Calculated properties

At the DFT (PBEsol) level, a (10-11)-oriented CuIn4Pt2 surface (No. 166) (t_film = 11.0 Å) shows a work function φ of 4.05 eV.

At the HSE06 hybrid DFT level, a (101)-oriented InNb5 surface (No. 123) (t_film = 9.6 Å) shows a work function φ of 3.53 eV.

According to DFT-LDA, the (001) surface of YNi4Sn6 (I-42m) (13.9 Å film) has a work function φ of 4.45 eV.

According to HSE06 hybrid DFT, a (10-11)-oriented hexagonal close-packed tin surface (t_film = 10.2 Å) has a work function φ of 4.19 eV. Measurements on Sn (β (white), I41/amd) find a work function of 4.42 eV (photoelectric).

At the r2SCAN+SOC level, a (110)-oriented AlIrTaTc surface (No. 216) (t_film = 13.1 Å) shows a work function φ of 4.69 eV.

According to HISS, a (11-20)-oriented CoCu2Ni surface (No. 160) (t_film = 3.7 Å) (remark: doubtful) has a work function φ of 4.10 eV.

At the MGGAC level, a (100)-oriented LaPdRuSi2 surface (No. 119) (t_film = 10.3 Å) shows a work function φ of 4.02 eV.

According to DFT (PBEsol), a (100)-oriented Co2Ge2Lu surface (No. 139) (t_film = 3.9 Å) has a work function φ of 4.43 eV.

At the r2SCAN meta-GGA level, a neutral Se vacancy defect (Va(Se)) (next to 2 Mo and 1 Pt) in a sheet of MoPtSe6V (27-atom simulation cell) (remark: doubtful) shows a work function φ of 5.35 eV.

According to SOGGA, a (010)-oriented NiAs-type IrSn surface (t_film = 10.3 Å) has a work function φ of 4.40 eV.

According to r2SCAN meta-GGA, a (110)-oriented HfZn3Zr2 surface (No. 123) (t_film = 11.6 Å) has a work function φ of 4.16 eV.

According to r2SCAN meta-GGA, a (110)-oriented Ag3Sc2 surface (No. 139) (t_film = 9.8 Å) has a work function φ of 3.95 eV.